Calculated properties

With DD-PBE0 on HSE06 geometries, we obtain for B on Ga's site next to interstitial N in wurtzite GaN (space group P63mc) (charge 0, spin 1/2, about Cs symmetry, nucleus: Ga with 4 N at 1.92 to 1.94 Å, 2.97 Å from the atom with the most spin) (remark: the isotropic part lacks core polarization) a ⁶⁹Ga isotropic hyperfine coupling of -35.0 MHz and an anisotropic part (A∥ − a_iso)/2 of the ⁶⁹Ga hyperfine interaction of -0.79 MHz.